{"formula": "Ge3Si3N8", "sg": "Pm", "xc": "PBE0@PBE", "computed Eg (direct) [eV]": 5.379}
{"formula": "ordered Cd0.5Zn0.5Se0.5Te0.5", "sg": "R3m, No. 160", "case": "(0001) biaxial strain, ε = +1.6%", "xc": "HSE06@PBE", "computed Eg (direct) [eV]": 1.348}